Calculated properties

r²SCAN+rVV10 gives Bi₂Ti₂CsO (P4/mmm, no. 123) a calculated density of 7.08 g/cm^3, a signed distance to the hull of all other phases (positive above) of -14 meV/atom, a cohesive energy Ec of 4.36 eV atom⁻¹ and a DOS at the Fermi level of 0.32 per eV per atom.